Simulation summary

According to RPBE at r²SCAN's lattice, a complex of P substituting for C and Cl substituting for C (P_C–Cl_C) in 4H-SiC (space group P6_3mc, hexagonal) (4H polytype, charge 0, Cs symmetry, local vibrational mode: the 2nd highest of 3, in a phonon gap) (remark: its lab check passed, but had no case like this) has a harmonic frequency ω of 653 cm^-1.

According to PBEsol on rescaled r²SCAN geometries, one nitrogen atom introduced into the amorphous Mo2C structure (mean of the supercells, without zero-point correction) (remark: not checked against measurements; a saddle's energy may be too low, if the glass itself settled; a most stable site has a host atom moved to another place, and a lower one may have been missed; a cell of the glass isn't fully settled; the settled glass's own saddles weren't calculated, which makes the barrier unsure; for H in metallic glasses such barriers are mostly above the measured ones; a learned potential made the glass) has a diffusion activation energy ED of 2.55 eV.

At the r²SCAN on HSE06 geometries level, a complex of Mg substituting for Zr and C substituting for O (Mg_Zr–C_O) in m-ZrO2 (charge 0, spin 1, on the O site with 3 Zr at a mean 2.09 Å, about C1 symmetry, nucleus: O with 1 C at 1.32 Å, 1 Mg at 2.16 Å and 2 Zr at 2.21 to 2.75 Å, 1.32 Å from the atom with the most spin) (remark: in a test radical the isotropic part was over 25% off the all-electron value) shows an isotropic ¹⁷O hyperfine constant A_iso of -24.1 MHz and a uniaxial hyperfine constant b of the oxygen-17 nucleus (A∥ = a + 2b) of 11.8 MHz.

At the RPBE on r²SCAN geometries level, Sb diffusing by the vacancy mechanism in Os (space group P6_3/mmc, hexagonal) (Os-site substitutional–vacancy pair, vacancy also on the Os site) (remark: not checked against measurements) shows an in-plane migration barrier, (001) plane of 3.25 eV, an Em (3D), upper bound of 3.41 eV, a highest transition-state energy among the impurity hops, referenced to the ground-state impurity–vacancy complex of 0.92 eV and a solute–vacancy binding energy (positive = attractive) of 0.95 eV.

At the PBEsol on HSE06 geometries level, Hf on Al's site next to N on O's site in α-Al2O3 (space group R-3c) (charge -1, spin 1/2, about C1 symmetry, nucleus: Al with 6 O at 1.85 to 2.00 Å, 3.46 Å from the atom with the most spin) shows an e²qQ/h of ²⁷Al of -5.70 MHz and an integrated spin magnetization in the atom's Voronoi volume of 0.004 electrons.

According to r²SCAN, an O atom (neighbours Ga at 1.86 Å (which has 4 O), Ga at 1.95 Å (5 O), In at 2.13 Å (4 O); 3.25 Å from the defect) at an O vacancy holding one H (charge 0; as H on metal; the missing O was bonded to 2 In and 2 Ga; nearest metals Ga at 2.0 Å, Ga at 2.0 Å, In at 2.5 Å, In at 2.5 Å and In at 3.5 Å) in a-InGaZnO (In:Ga:Zn = 2:3:1) (remark: a learned potential made the glass; this form is never the stable one in HSE06) has a s-channel spin population in the atom's projector augmented-wave sphere of 0.006 electrons and a p-electron spin moment of the atom within its PAW sphere of 0.046 electrons.

According to HSE06-D3(BJ)//r²SCAN+rVV10, the etch step CHF3(g) → CHF2 (on 1 As) + F (on 1 Ga) (CHF3 breaking its C-F bond) on bare (110) surface of GaAs (in-plane cell area of 1.35 nm²) (remark: not checked against measurements) has an energy barrier from the adsorbed reactants to the transition state of 1.49 eV, a transition-state energy relative to the separated reactants of 1.22 eV, an activation energy of the reverse reaction of 1.78 eV and an effective activation energy Ea,eff (greatest rise from any state to any later state) of 1.49 eV.

At the r²SCAN+rVV10 level, a surface N atom (bonded to 5 Ta, and to Mg of the adsorbate; 0.5 Å below the adsorbate-free surface's top heavy atom) beside intact adsorbed MgCp2 on distorted form of the adsorbate-free c-TaN(100) surface (adsorbate coverage of 0.65 per nm²) (remark: the thin slab distorts; the surface is metastable, as it has a lower form; partly dissociated, with a bond stretched by over 18%) shows a shortest N–Ta bond length of 2.24 Å, a distance from N to its farthest bonded Ta neighbor of 2.37 Å and a r(N_surf–Mg_ads) of 2.08 Å.